- SnGe3O8 (C2/m), +1% uniaxial strain along [100]: r2SCAN largest Ge–ligand distance in the first coordination shell 1.959 Å, average lateral strain -0.330 %
- BaEuAg2Cu2Ge4 (C222), +2% uniaxial strain along [001]: PBEsol largest Ge–ligand distance in the first coordination shell 2.586 Å, average lateral strain -0.619 %